Sn in place of Ti at the 180° domain wall on (100) in tetragonal PbTiO3, with a and b clamped to SrTiO3, charge 0, defect at (0.5, 0.5, 0.5) of the non-polar parent's cell, one defect per 65 Å² of wall, wall moving held flat
functional: PBEsol on r2SCAN+rVV10 geometries
remark: not checked against measurements
barrier for the wall to step through the defect (easier direction): 0.196 eV
barrier for the wall to step through the defect (harder direction): 0.196 eV
highest overall climb for the wall to pass the defect (easier direction): 0.415 eV
highest overall climb for the wall to pass the defect (harder direction): 0.416 eV
barrier for the same area of wall without the defect: 0.317 eV

Sc substituting for Al at the 180° domain wall on (21-30) in wurtzite AlN, kinked IDB* (one kink per 2½ cells) advancing by kink motion, +4% biaxial strain in the plane normal to the polar axis, defect charge 0, wall area per defect 83 Å²
functional: HSE06 on r2SCAN+rVV10 geometries
remark: not checked against measurements
barrier for the wall to step through the defect (easier direction): 0.502 eV
barrier for the wall to step through the defect (harder direction): 0.508 eV
highest overall climb for the wall to pass the defect (easier direction): 0.810 eV
highest overall climb for the wall to pass the defect (harder direction): 0.851 eV
barrier for the same area of wall without the defect: 0.654 eV